Relaxed structures from a DFT study of Sb substituting for Si at the coincidence interface of C54 TiSi2(001) with N-terminated TiN(111)

They can include metastable forms and reference structures, such as a clean host or a free molecule. Learned potentials proposed many of the starting structures, and made any amorphous part.

A periodic cell (N76SbSi79Ti97), relaxed in r2SCAN with the first 59 atoms held:
253
Lattice="11.873 4.1324 0 2.3153 12.3972 0 0.3063 0.0938 21.0042" pbc="T T T"
Ti 1.578 0.713 17.341
Ti 7.681 5.336 17.333
Ti 9.275 7.725 17.336
Ti 6.421 7.929 17.324
Ti 3.5 8.15 17.324
Ti 5.175 10.5 17.3
Ti 6.746 12.921 17.267
Ti 6.043 2.951 17.36
Ti 3.167 3.127 17.389
Ti 10.599 5.1 17.385
Ti 4.798 5.538 17.368
Ti 1.856 5.755 17.435
Ti 12.162 7.48 17.368
Ti 10.864 10.109 17.398
Ti 7.993 10.312 17.367
Ti 2.295 10.737 17.427
Ti 12.488 12.507 17.434
Ti 9.603 12.75 17.401
Ti 11.27 15.127 17.386
N 4.554 2.164 18.408
N 10.671 6.753 18.432
N 7.794 7.007 18.414
N 2.052 7.411 18.446
N 1.678 2.338 18.463
N 6.182 4.607 18.523
N 6.521 9.55 18.486
N 5.36 12.186 18.52
N 9.073 4.479 18.644
N 9.327 9.389 18.632
N 3.772 9.729 18.599
N 10.901 11.841 18.568
N 8.017 12.063 18.587
N 9.78 14.42 18.577
N 14.333 16.489 18.624
N 12.162 9.112 18.674
N 12.675 14.261 18.685
N 3.288 4.793 19.037
N 4.884 7.175 19.005
Ti 4.228 11.303 19.947
Si 6.691 12.444 19.869
Si 4.202 8.616 19.964
Ti 9.151 11.1 19.983
Si 9.044 5.598 20.117
Ti 6.818 7.095 20.14
Ti 11.35 15.359 20.13
Si 1.913 1.937 20.195
Ti 4.386 2.995 20.168
Si 6.701 4.378 20.225
Si 4.327 5.831 20.167
Ti 11.506 7.205 20.189
Si 9.211 8.439 20.199
Si 6.61 9.917 20.213
Si 9.079 14.273 20.209
Si 11.72 4.642 20.271
Ti 1.909 7.104 20.342
Si 11.635 9.757 20.302
Si 11.436 12.152 20.262
Si 13.279 13.705 20.264
Si 2.072 4.324 20.4
Ti 2.789 9.056 1.193
Ti 7.585 9.054 1.247
Si 7.551 11.816 1.215
Ti 5.234 13.244 1.173
Ti 9.972 4.935 1.279
Ti 5.223 4.979 1.303
Si 5.19 7.7 1.296
Si 9.972 10.437 1.33
Si 5.205 10.567 1.265
Si 2.751 11.764 1.267
Ti 9.934 13.194 1.27
Si 12.341 14.668 1.332
Si 0.548 2.249 1.398
Si 5.271 2.244 1.403
Si 7.543 3.538 1.369
Si 2.882 3.58 1.399
Si 2.922 6.314 1.36
Si 7.676 6.343 1.363
Si 9.937 7.639 1.368
Ti 12.393 9.082 1.452
Si 12.278 11.758 1.5
Ti 0.497 0.789 3.434
Si 2.807 7.696 3.424
Si 7.581 7.663 3.448
Ti 5.215 9.106 3.386
Si 2.878 10.474 3.405
Si 7.63 10.486 3.35
Si 5.144 11.855 3.363
Si 2.898 2.197 3.45
Si 5.157 3.554 3.51
Si 9.893 3.551 3.478
Ti 7.583 4.941 3.515
Ti 2.843 4.963 3.516
Si 10.002 6.344 3.465
Si 5.256 6.377 3.466
Si 12.321 7.64 3.509
Ti 9.981 9.063 3.457
Si 9.951 11.789 3.476
Ti 7.551 13.198 3.463
Ti 12.305 13.245 3.483
Si 9.941 14.611 3.494
Si 12.396 10.492 3.573
Si 11.052 5.374 5.479
Si 6.444 8.421 5.511
Si 1.813 8.582 5.509
Si 11.274 8.586 5.516
Si 4.017 9.793 5.524
Si 8.773 9.801 5.519
Ti 6.42 11.197 5.466
Si 4.065 12.539 5.55
Si 3.938 1.471 5.617
Ti 1.63 2.849 5.638
Si 6.303 5.579 5.628
Ti 4.019 7.084 5.636
Si 8.809 12.545 5.593
Ti 13.498 15.243 5.604
Ti 6.343 2.871 5.715
Si 8.787 4.237 5.656
Si 3.989 4.278 5.71
Si 1.605 5.508 5.653
Ti 8.78 6.967 5.657
Ti 11.178 11.123 5.729
Si 11.097 13.869 5.653
Si 1.708 7.226 7.446
Sb 11.075 6.947 7.534
Si 6.308 9.816 7.527
Si 8.379 8.569 7.585
Ti 6.356 7.05 7.704
Ti 8.746 11.067 7.709
Ti 4.007 11.195 7.662
Si 4.57 2.818 7.787
Si 11.208 4.038 7.778
Si 3.808 5.913 7.815
Si 6.414 12.223 7.849
Si 11.049 12.605 7.78
Si 8.828 13.748 7.828
Ti 11.095 15.24 7.838
Si 2.252 1.449 7.939
Si 2.087 4.002 7.851
Si 6.486 4.408 7.891
Si 8.598 5.47 7.884
Si 4.293 8.593 7.859
Si 13.444 13.959 7.851
Si 11.449 10.27 8.352
Si 9.579 9.33 9.508
Si 8.11 7.052 9.555
Si 3.239 9.745 9.583
Ti 1.913 5.8 9.823
Si 7.401 10.869 9.828
Si 5.756 8.209 9.851
Si 3.897 12.28 9.934
Ti 12.569 12.54 9.911
Ti 6.1 2.898 10.009
Ti 3.198 3.042 9.986
Ti 10.481 5.094 9.973
Ti 4.981 5.533 10.009
Ti 12.179 7.576 10.012
Ti 9.683 12.63 10.001
Si 11.325 15.129 10.285
N 6.543 9.564 10.772
N 12.023 4.197 11.029
N 3.355 4.831 11.024
N 4.59 2.204 11.139
N 10.72 6.744 11.115
N 5.006 7.238 11.123
N 2.01 7.418 11.097
N 12.346 9.147 11.149
N 8.102 11.911 11.102
N 1.683 2.477 11.161
N 9.121 4.28 11.208
N 6.232 4.564 11.171
N 7.851 6.978 11.248
N 9.414 9.375 11.232
N 11.03 11.815 11.186
N 5.142 12.21 11.177
N 12.548 14.191 11.211
N 9.838 14.38 11.16
N 3.605 9.794 11.277
Ti 3.074 1.497 12.318
Ti 9.264 6.031 12.342
Ti 3.368 6.509 12.268
Ti 10.831 8.406 12.335
Ti 2.1 9.038 12.35
Ti 12.347 10.803 12.31
Ti 6.57 11.316 12.334
Ti 8.208 13.646 12.332
Ti 7.537 3.679 12.414
Ti 4.677 3.907 12.406
Ti 1.887 4.139 12.379
Ti 12.134 5.852 12.367
Ti 6.347 6.216 12.394
Ti 7.93 8.649 12.363
Ti 4.987 8.863 12.402
Ti 9.547 11.029 12.381
Ti 3.72 11.471 12.434
Ti 11.101 13.416 12.485
Ti 12.834 15.798 12.464
N 1.573 0.76 13.641
N 6.061 2.923 13.624
N 3.182 3.151 13.635
N 10.603 5.1 13.622
N 7.716 5.311 13.637
N 4.79 5.553 13.615
N 1.916 5.78 13.623
N 12.203 7.515 13.618
N 9.304 7.709 13.604
N 6.412 7.925 13.596
N 3.515 8.133 13.605
N 10.905 10.092 13.64
N 8.004 10.316 13.579
N 5.136 10.528 13.606
N 12.506 12.476 13.65
N 9.611 12.706 13.642
N 6.74 12.932 13.602
N 2.262 10.713 13.668
N 11.28 15.106 13.676
Ti 4.561 2.221 14.845
Ti 7.773 6.978 14.842
Ti 4.921 7.189 14.842
Ti 8.144 11.957 14.834
Ti 5.243 12.186 14.835
Ti 1.676 2.436 14.884
Ti 11.931 4.154 14.92
Ti 9.081 4.374 14.884
Ti 6.179 4.588 14.92
Ti 3.309 4.826 14.897
Ti 10.673 6.759 14.874
Ti 2.033 7.4 14.914
Ti 12.288 9.163 14.887
Ti 9.402 9.387 14.858
Ti 6.52 9.585 14.85
Ti 3.636 9.821 14.867
Ti 11.02 11.768 14.937
Ti 12.657 14.157 14.919
Ti 9.769 14.383 14.892
N 3.06 1.488 16.08
N 7.575 3.647 16.125
N 4.667 3.877 16.128
N 1.799 4.101 16.137
N 12.069 5.821 16.116
N 9.186 6.045 16.12
N 6.274 6.251 16.114
N 3.404 6.468 16.149
N 10.787 8.455 16.11
N 7.893 8.651 16.08
N 5.023 8.843 16.075
N 9.5 11.054 16.147
N 6.642 11.249 16.052
N 3.77 11.46 16.128
N 8.259 13.667 16.082
N 2.137 9.073 16.155
N 12.398 10.826 16.168
N 11.131 13.448 16.16
N 12.773 15.819 16.157

A periodic cell (N76SbSi79Ti97), relaxed in r2SCAN with the first 59 atoms held:
253
Lattice="11.873 4.1324 0 2.3153 12.3972 0 0.3063 0.0938 21.0042" pbc="T T T"
Ti 1.578 0.713 17.341
Ti 7.681 5.336 17.333
Ti 9.275 7.725 17.336
Ti 6.421 7.929 17.324
Ti 3.5 8.15 17.324
Ti 5.175 10.5 17.3
Ti 6.746 12.921 17.267
Ti 6.043 2.951 17.36
Ti 3.167 3.127 17.389
Ti 10.599 5.1 17.385
Ti 4.798 5.538 17.368
Ti 1.856 5.755 17.435
Ti 12.162 7.48 17.368
Ti 10.864 10.109 17.398
Ti 7.993 10.312 17.367
Ti 2.295 10.737 17.427
Ti 12.488 12.507 17.434
Ti 9.603 12.75 17.401
Ti 11.27 15.127 17.386
N 4.554 2.164 18.408
N 10.671 6.753 18.432
N 7.794 7.007 18.414
N 2.052 7.411 18.446
N 1.678 2.338 18.463
N 6.182 4.607 18.523
N 6.521 9.55 18.486
N 5.36 12.186 18.52
N 9.073 4.479 18.644
N 9.327 9.389 18.632
N 3.772 9.729 18.599
N 10.901 11.841 18.568
N 8.017 12.063 18.587
N 9.78 14.42 18.577
N 14.333 16.489 18.624
N 12.162 9.112 18.674
N 12.675 14.261 18.685
N 3.288 4.793 19.037
N 4.884 7.175 19.005
Ti 4.228 11.303 19.947
Si 6.691 12.444 19.869
Si 4.202 8.616 19.964
Ti 9.151 11.1 19.983
Si 9.044 5.598 20.117
Ti 6.818 7.095 20.14
Ti 11.35 15.359 20.13
Si 1.913 1.937 20.195
Ti 4.386 2.995 20.168
Si 6.701 4.378 20.225
Si 4.327 5.831 20.167
Ti 11.506 7.205 20.189
Si 9.211 8.439 20.199
Si 6.61 9.917 20.213
Si 9.079 14.273 20.209
Si 11.72 4.642 20.271
Ti 1.909 7.104 20.342
Si 11.635 9.757 20.302
Si 11.436 12.152 20.262
Si 13.279 13.705 20.264
Si 2.072 4.324 20.4
Ti 2.795 9.048 1.192
Ti 7.594 9.048 1.242
Si 7.566 11.797 1.205
Ti 5.245 13.235 1.172
Ti 9.986 4.93 1.285
Ti 5.234 4.97 1.291
Si 5.197 7.709 1.278
Si 9.987 10.414 1.349
Si 5.212 10.557 1.26
Si 2.761 11.759 1.272
Ti 9.942 13.18 1.265
Si 12.35 14.65 1.344
Si 5.281 2.233 1.383
Si 0.56 2.251 1.416
Si 7.56 3.528 1.362
Si 2.892 3.572 1.391
Si 2.93 6.314 1.358
Si 7.695 6.344 1.359
Si 9.953 7.641 1.386
Ti 12.404 9.071 1.465
Si 12.281 11.743 1.52
Si 7.68 10.475 3.343
Ti 0.532 0.777 3.445
Si 2.923 2.187 3.439
Si 5.281 6.378 3.403
Si 2.825 7.685 3.436
Si 7.641 7.667 3.449
Ti 5.247 9.098 3.378
Si 2.901 10.45 3.411
Si 5.171 11.832 3.359
Ti 7.613 13.177 3.427
Si 5.213 3.541 3.487
Si 9.96 3.544 3.486
Ti 2.889 4.94 3.502
Ti 7.643 4.93 3.498
Si 10.07 6.331 3.471
Ti 10.055 9.043 3.511
Si 10.005 11.771 3.486
Ti 12.363 13.219 3.523
Si 10.003 14.591 3.475
Si 12.386 7.637 3.556
Si 12.453 10.471 3.599
Si 11.144 5.43 5.542
Si 6.377 5.701 5.529
Si 6.49 8.447 5.501
Si 4.028 9.745 5.522
Si 8.793 9.808 5.514
Ti 6.446 11.155 5.458
Si 4.095 12.504 5.542
Si 6.293 13.716 5.496
Ti 6.422 2.844 5.639
Si 8.864 4.235 5.633
Si 4.174 4.392 5.603
Ti 8.87 6.984 5.648
Ti 4.112 7.059 5.587
Si 1.831 8.446 5.623
Si 8.843 12.538 5.591
Ti 13.541 15.218 5.614
Ti 1.724 2.817 5.681
Si 1.777 5.58 5.701
Si 11.303 8.45 5.656
Si 11.117 13.851 5.676
Ti 11.225 11.067 5.774
Si 4.146 2.694 7.466
Si 11.166 6.82 7.488
Si 6.349 9.809 7.544
Si 8.431 8.562 7.557
Ti 4.028 11.166 7.645
Si 11.274 4.148 7.727
Ti 6.395 7.109 7.686
Ti 8.762 11.06 7.716
Si 13.074 11.405 7.716
Si 8.863 5.599 7.836
Si 3.503 6.136 7.841
Si 4.309 8.58 7.827
Si 6.396 12.229 7.824
Si 10.956 12.578 7.827
Si 8.713 13.756 7.81
Ti 11.148 15.246 7.823
Si 1.886 4.053 7.881
Sb 6.51 4.427 7.939
Si 13.457 14.002 7.906
Si 2.025 1.37 8.029
Si 11.368 9.635 8.05
Si 8.137 7.094 9.541
Si 9.561 9.308 9.517
Si 3.301 9.741 9.574
Si 5.746 8.217 9.845
Si 7.388 10.865 9.824
Ti 10.488 5.133 9.942
Ti 1.852 5.809 9.854
Ti 12.086 7.609 9.916
Si 3.897 12.265 9.945
Ti 3.117 3.06 9.962
Ti 4.889 5.566 10.006
Ti 12.5 12.618 9.988
Ti 9.626 12.664 9.999
Ti 6.034 2.885 10.064
Si 11.307 15.172 10.274
N 6.534 9.569 10.781
N 12.016 4.207 11.013
N 3.303 4.848 11.022
N 4.535 2.206 11.115
N 10.696 6.758 11.114
N 4.981 7.249 11.121
N 1.965 7.447 11.108
N 12.3 9.171 11.144
N 8.074 11.915 11.105
N 1.649 2.497 11.151
N 9.104 4.307 11.199
N 6.181 4.582 11.166
N 7.839 6.988 11.233
N 9.41 9.385 11.238
N 11 11.828 11.16
N 5.133 12.204 11.184
N 12.53 14.228 11.218
N 9.811 14.407 11.154
N 3.584 9.798 11.28
Ti 3.054 1.508 12.309
Ti 12.124 5.864 12.348
Ti 9.245 6.04 12.334
Ti 3.339 6.525 12.279
Ti 10.822 8.415 12.33
Ti 12.318 10.827 12.314
Ti 6.552 11.32 12.334
Ti 8.181 13.655 12.338
Ti 7.51 3.693 12.407
Ti 4.636 3.923 12.4
Ti 1.852 4.15 12.363
Ti 6.33 6.223 12.379
Ti 7.919 8.658 12.362
Ti 4.975 8.871 12.406
Ti 2.088 9.057 12.373
Ti 9.535 11.049 12.374
Ti 3.703 11.478 12.438
Ti 11.071 13.442 12.486
Ti 12.816 15.814 12.459
N 1.556 0.768 13.638
N 6.039 2.935 13.62
N 3.159 3.158 13.632
N 10.59 5.113 13.616
N 7.7 5.322 13.63
N 4.773 5.561 13.612
N 1.896 5.787 13.623
N 12.186 7.521 13.616
N 9.291 7.715 13.603
N 6.401 7.93 13.591
N 3.501 8.142 13.612
N 10.887 10.101 13.641
N 7.994 10.322 13.58
N 5.123 10.534 13.608
N 9.593 12.716 13.643
N 6.719 12.94 13.601
N 2.248 10.727 13.672
N 12.486 12.487 13.652
N 11.262 15.121 13.673
Ti 4.548 2.229 14.848
Ti 7.76 6.985 14.84
Ti 4.909 7.193 14.839
Ti 8.132 11.963 14.829
Ti 5.232 12.193 14.833
Ti 1.665 2.441 14.876
Ti 11.917 4.161 14.918
Ti 9.066 4.383 14.879
Ti 6.168 4.593 14.917
Ti 3.297 4.83 14.896
Ti 10.662 6.766 14.872
Ti 2.021 7.404 14.92
Ti 12.277 9.169 14.886
Ti 9.39 9.39 14.86
Ti 6.507 9.587 14.852
Ti 3.624 9.826 14.869
Ti 11.008 11.775 14.937
Ti 12.645 14.164 14.916
Ti 9.759 14.389 14.89
N 3.054 1.491 16.079
N 7.568 3.651 16.124
N 4.66 3.881 16.127
N 1.793 4.103 16.136
N 12.062 5.825 16.115
N 9.179 6.049 16.118
N 6.268 6.253 16.113
N 3.398 6.47 16.148
N 10.782 8.459 16.111
N 7.886 8.653 16.081
N 5.016 8.845 16.075
N 9.493 11.058 16.146
N 6.636 11.252 16.051
N 3.764 11.463 16.128
N 8.252 13.671 16.08
N 2.13 9.077 16.155
N 12.39 10.83 16.167
N 11.124 13.452 16.159
N 12.765 15.823 16.157

A periodic cell (N76SbSi79Ti97), relaxed in r2SCAN with the first 59 atoms held:
253
Lattice="11.873 4.1324 0 2.3153 12.3972 0 0.3063 0.0938 21.0042" pbc="T T T"
Ti 1.578 0.713 17.341
Ti 7.681 5.336 17.333
Ti 9.275 7.725 17.336
Ti 6.421 7.929 17.324
Ti 3.5 8.15 17.324
Ti 5.175 10.5 17.3
Ti 6.746 12.921 17.267
Ti 6.043 2.951 17.36
Ti 3.167 3.127 17.389
Ti 10.599 5.1 17.385
Ti 4.798 5.538 17.368
Ti 1.856 5.755 17.435
Ti 12.162 7.48 17.368
Ti 10.864 10.109 17.398
Ti 7.993 10.312 17.367
Ti 2.295 10.737 17.427
Ti 12.488 12.507 17.434
Ti 9.603 12.75 17.401
Ti 11.27 15.127 17.386
N 4.554 2.164 18.408
N 10.671 6.753 18.432
N 7.794 7.007 18.414
N 2.052 7.411 18.446
N 1.678 2.338 18.463
N 6.182 4.607 18.523
N 6.521 9.55 18.486
N 5.36 12.186 18.52
N 9.073 4.479 18.644
N 9.327 9.389 18.632
N 3.772 9.729 18.599
N 10.901 11.841 18.568
N 8.017 12.063 18.587
N 9.78 14.42 18.577
N 14.333 16.489 18.624
N 12.162 9.112 18.674
N 12.675 14.261 18.685
N 3.288 4.793 19.037
N 4.884 7.175 19.005
Ti 4.228 11.303 19.947
Si 6.691 12.444 19.869
Si 4.202 8.616 19.964
Ti 9.151 11.1 19.983
Si 9.044 5.598 20.117
Ti 6.818 7.095 20.14
Ti 11.35 15.359 20.13
Si 1.913 1.937 20.195
Ti 4.386 2.995 20.168
Si 6.701 4.378 20.225
Si 4.327 5.831 20.167
Ti 11.506 7.205 20.189
Si 9.211 8.439 20.199
Si 6.61 9.917 20.213
Si 9.079 14.273 20.209
Si 11.72 4.642 20.271
Ti 1.909 7.104 20.342
Si 11.635 9.757 20.302
Si 11.436 12.152 20.262
Si 13.279 13.705 20.264
Si 2.072 4.324 20.4
Ti 2.782 9.047 1.191
Si 7.544 11.789 1.2
Ti 5.23 13.228 1.163
Ti 9.965 4.934 1.276
Ti 5.22 4.981 1.296
Si 5.182 7.7 1.305
Ti 7.579 9.049 1.256
Si 9.973 10.418 1.343
Si 5.191 10.535 1.262
Si 2.741 11.751 1.26
Ti 9.924 13.181 1.268
Si 12.331 14.659 1.337
Si 5.263 2.243 1.389
Si 0.537 2.266 1.395
Si 7.54 3.528 1.363
Si 2.893 3.596 1.383
Si 2.921 6.318 1.361
Si 7.675 6.352 1.37
Si 9.935 7.652 1.376
Ti 12.391 9.082 1.452
Si 12.265 11.755 1.503
Si 5.189 11.849 3.347
Ti 0.45 0.789 3.403
Si 2.79 2.179 3.37
Si 2.783 7.684 3.438
Ti 5.205 9.101 3.421
Si 2.867 10.457 3.394
Si 7.617 10.475 3.377
Ti 7.561 13.171 3.417
Si 5.157 3.564 3.485
Si 9.868 3.56 3.471
Ti 7.56 4.933 3.502
Ti 2.833 4.956 3.508
Si 9.962 6.342 3.459
Si 5.246 6.375 3.462
Si 7.562 7.67 3.483
Si 12.291 7.66 3.522
Ti 9.978 9.055 3.496
Si 9.94 11.776 3.479
Ti 12.299 13.241 3.5
Si 9.936 14.599 3.49
Si 12.392 10.49 3.573
Si 4.054 1.76 5.331
Si 3.958 12.381 5.375
Si 11.043 5.471 5.491
Si 8.749 9.826 5.524
Ti 6.385 11.193 5.508
Ti 1.593 2.837 5.628
Si 8.759 4.244 5.641
Si 1.588 5.494 5.638
Si 6.285 5.573 5.62
Ti 4.025 7.107 5.635
Si 6.422 8.4 5.562
Si 11.217 8.485 5.641
Si 1.794 8.563 5.553
Si 3.982 9.774 5.561
Si 8.778 12.511 5.618
Ti 13.478 15.249 5.564
Ti 6.345 2.883 5.718
Si 3.99 4.307 5.721
Ti 8.795 6.983 5.668
Ti 11.169 11.097 5.722
Si 11.062 13.844 5.668
Si 2.947 1.059 7.168
Si 10.856 6.931 7.433
Si 7.98 8.743 7.487
Si 13.329 11.386 7.517
Si 11.008 4.145 7.645
Ti 6.314 6.976 7.722
Ti 3.828 11.317 7.662
Si 2.256 4.048 7.807
Si 4.578 8.81 7.811
Ti 8.951 10.988 7.785
Si 11.072 12.544 7.816
Si 8.828 13.716 7.823
Ti 11.047 15.236 7.837
Si 4.63 2.874 7.853
Si 6.552 4.411 7.908
Si 8.673 5.526 7.853
Si 3.664 6.164 7.888
Si 13.385 14.055 7.858
Si 11.441 9.787 8.053
Sb 6.382 11.338 8.248
Si 0.947 1.498 8.318
Si 9.721 8.878 9.412
Si 8.158 7.038 9.544
Si 3.229 9.685 9.533
Ti 1.883 5.789 9.848
Ti 12.101 7.587 9.82
Ti 10.508 5.134 9.939
Si 5.875 8.171 9.864
Ti 6.094 2.907 10.026
Ti 3.177 3.065 10.016
Ti 4.959 5.538 9.992
Si 3.851 12.163 10.035
Ti 12.562 12.608 9.952
Ti 9.709 12.682 10.008
Si 8.04 10.457 10.195
Si 11.323 15.157 10.285
N 6.628 9.495 10.857
N 3.334 4.831 11.02
N 4.584 2.206 11.146
N 11.998 4.169 11.097
N 10.719 6.749 11.101
N 5.014 7.238 11.111
N 2.006 7.426 11.094
N 12.329 9.169 11.135
N 9.327 9.437 11.105
N 1.694 2.479 11.177
N 9.13 4.29 11.214
N 6.222 4.567 11.171
N 3.622 9.797 11.24
N 11.051 11.83 11.172
N 8.164 11.909 11.177
N 5.143 12.2 11.205
N 12.563 14.216 11.209
N 9.843 14.398 11.177
N 7.853 6.957 11.25
Ti 3.083 1.482 12.32
Ti 12.148 5.866 12.345
Ti 9.26 6.025 12.332
Ti 3.372 6.508 12.265
Ti 10.84 8.422 12.291
Ti 12.355 10.823 12.307
Ti 6.577 11.314 12.329
Ti 8.217 13.642 12.335
Ti 7.537 3.684 12.419
Ti 4.665 3.916 12.408
Ti 1.861 4.14 12.355
Ti 6.35 6.209 12.388
Ti 7.923 8.611 12.419
Ti 5.004 8.868 12.385
Ti 2.126 9.046 12.355
Ti 9.605 11.051 12.419
Ti 3.723 11.456 12.483
Ti 11.116 13.429 12.494
Ti 12.837 15.805 12.466
N 1.57 0.766 13.644
N 6.058 2.925 13.625
N 3.174 3.157 13.631
N 10.606 5.105 13.619
N 7.719 5.312 13.639
N 4.788 5.551 13.617
N 1.922 5.779 13.616
N 12.19 7.526 13.595
N 9.321 7.706 13.602
N 6.413 7.916 13.604
N 3.523 8.133 13.602
N 10.917 10.084 13.641
N 8.02 10.311 13.586
N 5.152 10.52 13.608
N 6.743 12.932 13.602
N 2.261 10.713 13.679
N 12.517 12.478 13.652
N 9.622 12.713 13.653
N 11.28 15.11 13.683
Ti 4.562 2.222 14.85
Ti 7.785 6.973 14.846
Ti 4.925 7.188 14.835
Ti 8.144 11.957 14.832
Ti 5.247 12.184 14.837
Ti 1.676 2.439 14.876
Ti 11.933 4.156 14.924
Ti 9.081 4.373 14.888
Ti 6.183 4.588 14.921
Ti 3.311 4.826 14.904
Ti 10.672 6.765 14.863
Ti 2.036 7.4 14.917
Ti 12.286 9.169 14.871
Ti 9.407 9.384 14.868
Ti 6.521 9.584 14.854
Ti 3.643 9.816 14.873
Ti 11.027 11.765 14.94
Ti 12.664 14.154 14.92
Ti 9.774 14.383 14.897
N 3.057 1.49 16.077
N 7.576 3.646 16.127
N 4.668 3.878 16.128
N 1.798 4.101 16.134
N 12.069 5.823 16.115
N 9.191 6.045 16.121
N 6.276 6.251 16.114
N 3.407 6.469 16.147
N 10.792 8.455 16.112
N 7.895 8.65 16.082
N 5.026 8.84 16.077
N 9.502 11.055 16.147
N 6.645 11.248 16.054
N 3.771 11.459 16.131
N 8.259 13.666 16.084
N 2.139 9.073 16.156
N 12.402 10.825 16.17
N 11.134 13.447 16.16
N 12.774 15.818 16.16
